Calculated properties

compound  symmetry  case  theory  remark  result
hydroxylated monoclinic ZrO2(-111), with 4.5 bridging OH per nm²  -  MoO2Cl2 adsorbed on a full inhibitor layer of bis(dimethylamino)dimethylsilane (bound by SiMe2(NMe2)2 + H* → SiC4H12N* + C2H7N; 2.3 per nm²), less one molecule per cell,, 1.33 nm² cell  transition-state theory on HSE06-D3(BJ)//r2SCAN+rVV10  not checked against measurements; with estimated vibrations  Arrhenius activation energy of molecular desorption (400 °C) 2.94 eV; log10 of the rate constant of molecular desorption in s⁻¹ (250 °C) -9.7; log10 of the rate constant of molecular desorption in s⁻¹ (400 °C) -3.3; log10 of the rate constant of molecular desorption in s⁻¹ (550 °C) 0.7
Ca/Ta co-doped zinc-blende GaN (25% Ca and 12.5% Ta, as fractions of cation sites)  -  unstressed, disorder represented by a single Ga30Ca12Ta6N48 quasirandom cell  r2SCAN+rVV10  not checked against measurements  energy relative to the wurtzite phase 40.8 meV per formula unit
Ru  P6_3/mmc, hexagonal  stretched along [0001], otherwise unconstrained  r2SCAN  past the first instability in r2SCAN  stiffness of the softest long-wavelength acoustic wave (at 7.5% tensile strain) 121.8 GPa; stiffness of the softest long-wavelength acoustic wave (at 10% tensile strain) 98.3 GPa; stiffness of the softest long-wavelength acoustic wave (at 15% tensile strain) 36.6 GPa
the reaction MoO2Br* → MoOBr* + O* on Mo/N-terminated β-Mo2N(001)  -  -  harmonic transition-state theory on RPBE//rev-vdW-DF2  -  log10 of the forward rate constant in s⁻¹ (200 °C) 2.5; log10 of the forward rate constant in s⁻¹ (300 °C) 4.3; log10 of the forward rate constant in s⁻¹ (400 °C) 5.6; log10 of the backward rate constant in s⁻¹ (300 °C, per site at unit coverages) 7.7
elementary step IrH(PF3)3* + * → Ir(PF3)3* + H* on Ir(111)  -  -  harmonic transition-state theory on optB88-vdW//rev-vdW-DF2  the same calculation in rev-vdW-DF2 missed its lab check on barriers  log10 of the forward rate constant in s⁻¹ (200 °C) 12.6; log10 of the forward rate constant in s⁻¹ (300 °C) 12.7; log10 of the forward rate constant in s⁻¹ (400 °C) 12.8; log10 of the backward rate constant in s⁻¹ (300 °C, per site at unit coverages) 10.0
amorphous Ga-Zn oxide (Ga:Zn = 1:2)  -  O atom (bonded to 1 Ga and 2 Zn; 2.76 Å from the defect) at interstitial H (charge -1; as H on metal; nearest metals Ga at 1.5 Å, Zn at 2.2 Å, Zn at 2.3 Å, Zn at 2.9 Å and Zn at 3.4 Å)  r2SCAN  such values missed their lab check; a learned potential made the glass; usually not the lowest form at this charge; the sign means little, as η is near 1  quadrupole coupling C_Q of ¹⁷O 3.97 MHz; field-gradient asymmetry η 0.91
Mo monomer on a pseudomorphic Ag monolayer supported on Mo(110)  -  -  RPBE  the same calculation in r2SCAN+rVV10 missed its lab check on metal adatoms; the clean slab's structure differs between functionals; the added element's arrangement is assumed  adsorption energy from the free atom (negative if bound) -1.659 eV
Be-doped ZnO (P63mc, 6.25% of Zn sites substituted, 2.6×10²¹ cm⁻³)  -  non-SOC calculation, ordered array of neutral impurities, host at its undoped r2SCAN lattice constants  LAK on r2SCAN geometries  not checked against measurements  calculated band gap of the undoped host 1.464 eV; calculated gap between the doped cell's filled and empty bands (at the sampled k-points) 1.569 eV
hexafluoroacetylacetone (enol) adsorbed on α-cristobalite SiO2(101) with 2.4 OSiMe3 and 2.4 OH per nm²  -  coverage 0.61 per nm², reacted: C6H5O2F6 (with CH3 from the surface, on Si), 1 O-H bond opened and 1 O-H bond formed  rev-vdW-DF2//r2SCAN+rVV10  not checked against measurements; one of several forms of this termination; other products may be lower  reactive adsorption energy from the gas (negative if exothermic) -1.47 eV
gaseous SnCl3(NSi2H6)  -  name: trichloro(disilylamido)tin  ωB97M-V without VV10//ωB97X-D3(BJ)  -  dipole moment 1.53 D
bare TiN(100)  -  reaction [C4H10O3P]* + Ru(tmm)(CO)3 → [C4H10O3P]Ru(tmm)(CO)2* + CO (Ru(tmm)(CO)3 = tricarbonyl(trimethylenemethane)ruthenium) at a full inhibitor layer of butylphosphonic acid (bound by BuPO3H2 → PC4H10O3* + ½ H2; 5.6 per nm²), 1.78 nm² cell  optB88-vdW//r2SCAN+rVV10  not checked against measurements; from a constrained structure, not a true saddle  transition-state energy (relative to the separated reactants) 8.85 eV
H⁺ release from CH3N5 forming CH2N5⁻ in aqueous medium  -  ligand, in any protonation state: 5-aminotetrazolate  ωB97M-V/SMD//B3LYP-D4 with 12 explicit outer waters plus a DLPNO-CCSD(T) correction found without them  the method's mean absolute error on like measurements is 1.0 log units  pKa at 25 °C 5.8
bixbyite In2O3  Ia-3  F on O's site next to a vacancy of In, charge -1, spin 1/2, on the In site with 6 O at a mean 2.19 Å, about C1 symmetry, nucleus: In with 6 O at 2.05 to 2.28 Å, 2.28 Å from the atom with the most spin  HSE06  this charge is never the stable one; the isotropic part lacks core polarization  principal ¹¹⁵In hyperfine value (smallest in size) -52.4 MHz; principal ¹¹⁵In hyperfine value (middle in size) -53.6 MHz; principal ¹¹⁵In hyperfine value (largest in size) -59.4 MHz
bare MgO(100) slab  -  etch step CF3I(g) → CF3 (on 2 Mg and 1 O) + I (on 2 Mg) (CF3I breaking its C-I bond), A_cell = 1.41 nm²  r2SCAN+rVV10  -  highest occupied level of the slab (before the step, relative to vacuum) -5.46 eV; lowest unoccupied level of the slab (before the step, relative to vacuum) -1.39 eV; change in the cell's outward dipole (at the transition state, from the surface before the step) -0.57 e Å
β-ZrF4(100)  -  reaction Zr* + 4 F* + 2 C2H6(g) → Zr vacancy + ZrF2(C2H5)2(g) + 2 HF(g) at a top Zr atom (originally bonded to 6 F), 1.54 nm² cell  RPBE//r2SCAN+rVV10  r2SCAN+rVV10 missed its lab check on which materials etch  overall reaction energy per atom removed 5.74 eV
gaseous CF3CF2CH2  -  -  ωB97M-V//ωB97X-D3(BJ)  not checked against measurements  adiabatic ionization energy (the cation is rearranged) 8.04 eV